DFT results

low-density non-crystalline InGaZnO₄ (mass density 4.75 g/cm³), O atom (bonded to 1 In, 1 Ga and 1 Zn; 3.74 Å from the defect) at an O vacancy (charge +2; the missing O was bonded to 1 In, 1 Ga and 1 Zn; nearest metals Zn at 1.7 Å, In at 2.3 Å, Ga at 2.3 Å, Ga at 3.3 Å and Zn at 3.5 Å) / r²SCAN (remark: such values missed their lab check; a learned potential made the glass) / ¹⁷O quadrupole coupling constant (C_Q): 4.67 MHz / η_Q: 0.52